DFT results

Task: estimate the optPBE-vdW result for W2Rh2CoAl5 (P1) (P1 order) (remark: doubtful: it includes the strain energy of another functional's geometry).
Answer: configurational energy (C2/m ordering taken as zero) -1.491 meV/atom